formula; space group; case; method; remark; result
CsAgHfF6; P312; -; PET-OMat-S (machine-learned potential); -; V/N 23 Å³ per atom
Cu2ZnSiS2Te2; C2, monoclinic; biaxial ε∥ = +0.75%, (001) plane; PBEsol; without LO-TO splitting; highest optical phonon frequency at Γ 446 cm⁻¹
LaAg2Al3; P6/mmm, hexagonal; -; PBEsol; -; bulk modulus B0 93 GPa
ordered TiS2Br1.5Cl0.5; P1, triclinic; -; HSE06+D3(BJ); -; lowest zone-centre optic mode frequency (negative when imaginary) 81.66 cm⁻¹
La2ZrScGe2; Immm, orthorhombic; under 2 GPa; HSE06; without LO-TO splitting; highest optical phonon frequency at Γ 249 cm⁻¹
Ac4AsPH4Br2; C2/m, monoclinic; -; PET-MAD-S 1.6 (machine-learned potential); -; bulk modulus B0 43 GPa
Zr2N2O; I4/mmm; +0.8% biaxial strain in the (001) plane; PBEsol on HSE06 bands + spin-orbit coupling; -; "direction-averaged μe at 300 K 185.2 cm2/V·s; μn (∥ strain plane, avg., 300 K) 276.8 cm2/V·s; μe at 300 K (⊥ strained plane) 1.989 cm2/V·s; directionally averaged hole mobility at 300 K 73.84 cm2/V·s; in-plane averaged hole mobility μh (strained plane, T = 300 K) 110.5 cm2/V·s; component of the hole mobility tensor normal to the strained plane at 300 K 0.546 cm2/V·s"
VPd5Zn; P4/mmm, tetragonal; -; HSE06; -; bulk modulus B0 157 GPa